First-principles data

RuSi (ruthenium monosilicide) [C2/m], (20-1) surface plane, outermost layer Si, subsurface Ru; DFT-r2SCAN; surface energy 2.35 J/m²
Ti3Al [P63/mmc], (10-10) surface, ending in TiAl over 2 Ti; DFT-r2SCAN; surface energy 2.17 J/m²
K3Zr(SO4)F5·H2O (021) [P2_1/c], outermost layer K, subsurface H; DFT-r2SCAN; surface energy 0.26 J/m²
BaGe3 [P63/mmc], (10-11) surface, ending in 2 Ge over Ba; DFT-r2SCAN; surface energy 0.40 J/m²
La2O11Te4 (201) [C2/c], outermost layer O, subsurface Te; DFT-r2SCAN; surface energy 0.47 J/m²
rhodium copper germanide Rh2CuGe [Fm-3m], (111) surface plane, outermost layer half a plane of Cu, subsurface Rh; DFT-r2SCAN; surface energy 2.02 J/m²
Fe4Ir intermetallic [I4/m], (110) surface plane, outermost layer Fe, subsurface Fe and Ir; DFT-r2SCAN; surface energy 2.59 J/m²
cadmium gallium tin arsenide CdGa2SnAs4 [I-42m], (101) surface plane, outermost layer half a plane of Cd, subsurface As; r2SCAN+rVV10; surface energy 0.91 J/m²
MgIr3Ga2 [P4/mmm], (103) surface, ending in MgIr3Ga2 over MgIr3Ga2; DFT-r2SCAN; surface energy 1.90 J/m²
C7H3NO4Pb [P21/c], (100) surface, ending in half a plane of H over H; r2SCAN+rVV10; surface energy 0.13 J/m²
zirconium sulfide Zr7S12 [P-1], (010) surface plane, outermost layer 2 S, subsurface 2 S and 4 Zr; DFT-r2SCAN; surface energy 0.61 J/m²
ScNiRu intermetallic [Imma], (001) surface plane, outermost layer half a plane of Ni, subsurface Sc; DFT-r2SCAN; surface energy 2.14 J/m²
CdPd3O4 [Pm-3n], (110) surface, ending in half a plane of CdO2 over Pd; DFT-r2SCAN; surface energy 1.52 J/m²
YbAl2Ge2 [P-3m1], (10-10) surface, ending in half a plane of Yb over AlGe; DFT-r2SCAN; surface energy 1.12 J/m²
barium calcium gallium fluoride BaCaGaF7 [P2/c], (010) surface plane, outermost layer half a plane of F, subsurface 2 F; DFT-r2SCAN; surface energy 0.58 J/m²
CaGa intermetallic [Cmcm], (010) surface plane, outermost layer Ca, subsurface Ga; DFT-r2SCAN; surface energy 0.53 J/m²
BO2TeY (120) [Cmc2_1], outermost layer Te (out of YTe), subsurface O, B, Y (out of YTe) and O; DFT-r2SCAN; surface energy 0.75 J/m²
tetragonal lanthanum oxyfluoride (001), outermost layer half a plane of F, subsurface La; DFT-r2SCAN; surface energy 0.88 J/m²
F4HKOTe (001) [P2_1], outermost layer O, subsurface HF; DFT-r2SCAN; surface energy 0.17 J/m²
silver tantalum sulfide AgTaS3 [Cmcm], (021) surface plane, outermost layer half a plane of Ag, subsurface S; DFT-r2SCAN; surface energy 0.31 J/m²
yttrium silver bismuth sulfide Y2Ag3BiS6 [C2/m], (20-1) surface plane, outermost layer half a plane of Ag, subsurface Ag and 3 S; DFT-r2SCAN; surface energy 0.41 J/m²
S4SbTl3 (1-10) [P-1], outermost layer Tl, subsurface Tl and S; r2SCAN+rVV10; surface energy 0.28 J/m²
La3BiO6 [R-3], (21-34) surface, ending in LaO2 over La; DFT-r2SCAN; surface energy 0.75 J/m²
Mn(SeO3)2 (manganese(IV) selenite) [P2_1/c], (001) surface plane, outermost layer half a plane of Mn, subsurface O; r2SCAN+U; surface energy 0.76 J/m²